With HSE, we obtain for substitutional Zn on an Si site near the amorphous SiO2/amorphous InGaZnO4 interface (at a depth of 5.3 Å in amorphous SiO2 from interface 1, 4-fold coordinated by O) (remark: one site in one model; shallow levels aren't counted) an equilibrium charge state for EF = E_VBM of a-InGaZnO4 of 0.00 e and a q(EF = E_CBM), a-InGaZnO4 of -2 e.

With TASK, we obtain for a Ga vacancy decorated with 3 H near the a-Al2O3/a-InGaZnO4 heterointerface (2.2 Å into the a-InGaZnO4 from interface 1) (remark: one site in one model; shallow levels aren't counted; the passivant doesn't stay bonded at the defect; the defect moves or rebonds away from this site; includes a wider rearrangement of the stack; its depth differs with its charge) an equilibrium charge state for EF = E_VBM of a-InGaZnO4 of 2 e and a q(EF = E_CBM), a-InGaZnO4 of 0.00 e.